First-principles data

Fe2Pd6Au (001) surface (Fmmm, no. 69), 11.7 Å thin film
functional: PBEsol+DMFT
largest screened d-shell local moment in the paramagnetic phase: 3.065 μ_B
max. instantaneous d moment: 3.143 μ_B

Mn3Ge (311) surface (Pm-3m, no. 221), 4.3 Å thin film
functional: PBEsol
remark: doubtful
average DOS within approximately ±0.2 eV of the Fermi level: 0.800 states/eV per atom
spin polarisation in the vicinity of the Fermi level: 11.87 %
largest local magnetic moment (spin contribution): 3.057 μ_B

Ni5Sn (100) surface (Cmmm, no. 65), 3.7 Å thin film
functional: PBEsol+SOC
E_surf: 2.04 J/m2

ZrRhAl2 (P4/mmm, no. 123), tin on the aluminum site, 1/16 substitution
functional: r²SCAN+SOC
average DOS within approximately ±0.4 eV of the Fermi level: 0.529 states/eV per atom

Au5Sn (R32, no. 155), cobalt on the tin site, 1/4 substitution
functional: HSE06
remark: doubtful
substitutional energy: 0.30 eV

LaPTe (Pnma), (010) surface, 10.1 Å film
functional: PBEsol
E_surf: 0.87 J/m2

FeSi-type ruthenium monosilicide, vanadium on the ruthenium site, 1/16 substitution
functional: HSE06
substitutional energy: 0.34 eV

In2B2As3Sb (Cm, no. 8)
functional: MACE-MPA-0 (machine-learned potential)
remark: doubtful: it relaxed to a cell whose proportions differ from the given one's by over 8%; without LO-TO splitting
highest phonon wavenumber at q = 0 (without LO–TO splitting): 393 cm-1

Sr2NiF6 (P-3m1)
functional: HSE06
mass density: 5.005 g/cm3
mean NN distance: 2.125 angstrom
cell parameter a: 5.650 angstrom
lattice parameter c: 4.175 angstrom
average distance from Sr to its 12 nearest neighbors: 2.709 angstrom

Zn2SeTe (I-42d)
functional: WC
computed minimum direct energy gap: 1.005 eV
experimental value: ZnSe0.5Te0.5 (alloy, F-43m): band gap = 2.12 eV

TaNiSi (10-10) surface (P-62m, no. 189), 5.3 Å thin film
functional: HSE06
work function: 3.86 eV

RhPtPd2Ga2 (Pmc2_1, no. 26)
functional: HSE06
computed E_g: 0.00 eV

CaYIr4 (F-43m, no. 216), neutral interstitial boron atom, supercell of 24 atoms
functional: LDA
average DOS within approximately ±0.4 eV of the Fermi level: 0.710 states/eV per atom

NiVO4 (C2/c, no. 15)
functional: PBEsol
E_f: -1.65 eV/atom

Zr2Ge (P31m, no. 157), neutral missing zirconium atom (11-fold site), Ge-rich environment, 27 atoms per supercell
functional: HSE06
remark: doubtful: it includes the strain energy of another functional's geometry
formation enthalpy: 2.74 eV

platinum monoboride (100) surface (I4/mmm, no. 139), 3.8 Å thin film
functional: PBEsol
remark: doubtful
average DOS within approximately ±0.2 eV of the Fermi level: 0.471 states/eV per atom